DFT results

With HSE06 on r2SCAN geometries, we obtain for a Zn atom (bonded to 4 O; 3.16 Å from the defect) at interstitial H (charge -1; as a hydroxyl; nearest metals Ga at 2.6 Å, Ga at 2.6 Å, Zn at 3.1 Å, Zn at 3.1 Å and Zn at 3.2 Å) in amorphous InGaZnO4 (cooled at 3 K/ps) (remark: such values missed their lab check; a learned potential made the glass; metals trap two of the electrons, and in HSE06 such forms are almost never as stable as charge +1; includes a lasting rearrangement of the glass) a quadrupole coupling C_Q of ⁶⁷Zn of -20.7 MHz.